At the HISS level, an N vacancy near the interface of Si3N4 on the polar faces of GaN (1.4 Å from the Si3N4/Ga-face GaN(0001) interface (interface 1), on the GaN side) (remark: one site in one model; the defect moves or rebonds away from this site; the same calculation in HSE06 missed its lab check) shows an E_t − E_v (+1/-1), GaN of 3.06 eV.

According to DFT (r2SCAN), an O atom (bonded to 2 In and 1 Ga; 3.38 Å from the defect) at interstitial H (charge -1; as H on metal; nearest metals In at 1.8 Å, In at 2.8 Å, Zn at 2.9 Å, Ga at 3.2 Å and In at 3.2 Å) in amorphous In-Ga-Zn oxide (In:Ga:Zn = 10:1:1) (remark: such values missed their lab check; a learned potential made the glass; usually not the lowest form at this charge; includes a lasting rearrangement of the glass) has an oxygen-17 quadrupolar coupling C_Q of 4.93 MHz and a η (EFG) of 0.64.

According to optB88-vdW//rev-vdW-DF2, the reaction Ir(C2H4)2(Cp)* → Ir(C2H4)(Cp)* + C2H4* on Ir(100) (remark: this method puts whole depositions too far uphill; an adsorbate's ring lies on the surface, and has nearly left its metal) has a surface reaction energy ΔE, each adsorbate in its own cell of -3.60 eV.

According to LAK on r2SCAN geometries, a Zn atom (bonded to 4 O; 2.53 Å from the defect) at interstitial H (charge +1; as a hydroxyl; nearest metals In at 2.4 Å, Zn at 2.5 Å, In at 2.6 Å, In at 2.7 Å and In at 3.0 Å) in non-crystalline In–Ga–Zn oxide with [In]:[Ga]:[Zn] = 5:1:6 (remark: such values missed their lab check; a learned potential made the glass) has a C_Q(⁶⁷Zn) of 16.6 MHz.

At the r2SCAN on r2SCAN+rVV10 geometries level, the reaction La-O + H2O → La-OH + H-O of one molecule with one La-O bond in glassy La2O3 (for a single typical 2.34 Å bond, target La 7-fold coordinated by O, leaving O 4-fold by La at 96°, 102° and 102° to the bond) (remark: the same calculation in r2SCAN+rVV10 missed its lab check on reaction energies; a learned potential made the glass; other bonds change too; the search is unsure in glasses with a metal; the attacked bond doesn't fully break; the search may have missed a lower form) shows an energy of the product minus that of the free molecule plus the empty glass of -0.25 eV.

According to hybrid DFT (HSE06), a technetium-on-aluminum substitution in wurtzite AlN (charge +1, spin 1/2, about Cs symmetry, nucleus: Al with 4 N at 1.86 to 1.92 Å, 3.14 Å from the atom with the most spin, mean of 2 alike) (remark: the isotropic part lacks core polarization) has an isotropic ²⁷Al HFCC of 6.46 MHz and a ²⁷Al anisotropic hyperfine constant b (A∥ = a + 2b) of 1.15 MHz.

At the HSE06 on r2SCAN geometries level, an O atom (bonded to 2 In and 2 Zn; 2.75 Å from the defect) at an O vacancy with one H 3.4 Å away (charge -1; as H on metal; the missing O was bonded to 3 In and 1 Zn; the metals nearest to the vacant site are In at 1.7 Å, Zn at 2.0 Å, Zn at 2.2 Å, Zn at 2.7 Å and Zn at 3.0 Å) in amorphous InZnO_x (In/Zn = 1/3) (remark: such values missed their lab check; a learned potential made the glass; it may ionize in a larger cell; metals trap two of the electrons, and in HSE06 such forms are almost never as stable as charge +1; the sign means little, as η is near 1) shows an oxygen-17 quadrupolar coupling C_Q of -1.94 MHz.

At the r2SCAN with semicore states level, an O atom (bonded to 1 In and 2 Ga at 1.82 to 2.17 Å) in amorphous InGaO_x (In/Ga = 1/2) (melt-quench model no. 3, without defects) (remark: such values missed their lab check; a learned potential made the glass) shows an oxygen-17 quadrupolar coupling C_Q of 4.35 MHz.